Calculated properties

## amorphous indium gallium zinc oxide with an atomic ratio of In:Ga:Zn = 10:1:1, O atom (bonded to 2 In and 1 Ga; to 3 In and 1 Ga without the defect; 2.37 Å from the defect) at an O vacancy (charge +2; the missing O was bonded to 2 In and 1 Ga; nearest metals Ga at 2.1 Å, In at 2.4 Å, In at 2.4 Å, Zn at 2.9 Å and In at 3.5 Å)
r²SCAN results
remark: such values missed their lab check; a learned potential made the glass
C_Q (e²qQ/h) of ¹⁷O: 4.88 MHz
quadrupole asymmetry parameter η: 0.50

## InP (space group F-43m, No. 216), interstitial copper at the 90° Shockley partial with an phosphorus core, Burgers vector 1/6⟨112⟩, line along ⟨110⟩, glide plane (111), core structure: glide set, with the double-period reconstruction, one defect per 16.7 Å of line
HSE06 on r2SCAN geometries results
remark: not checked against measurements; includes the potential of a charged line, which depends on the cell
Fermi level above the bulk VBM at which the defect at the core changes between charge states +1 and -1: 0.58 eV
Fermi level above the bulk VBM at which the defect at the core changes between charge states -1 and -3: 1.25 eV

## amorphous In-Ga-Zn oxide (In:Ga:Zn = 3:2:1), O atom (bonded to 1 In and 2 Ga; 3.70 Å from the defect) at interstitial H (charge -1; as a hydroxyl; nearest metals Ga at 2.4 Å, In at 2.8 Å, Zn at 2.9 Å, Zn at 3.0 Å and Ga at 3.6 Å)
LAK on r2SCAN geometries results
remark: such values missed their lab check; a learned potential made the glass; it may ionize in a larger cell; metals trap two of the electrons, and in HSE06 such forms are almost never as stable as charge +1; includes a lasting rearrangement of the glass
C_Q (e²qQ/h) of ¹⁷O: 6.01 MHz

## bare W(110) surface, B atom (in BH2; bonded to 2 H, and to 4 W of the surface) of the adsorbed product of the step BH3 → BH2* + H*, θ = 0.88 nm⁻²
RPBE ΔSCF on r2SCAN+rVV10 geometries results
remark: its lab check passed, but had no case like this; the product may have lower forms
B 1s BE (vs. E_F, one-point calibration to experiment): 188.63 eV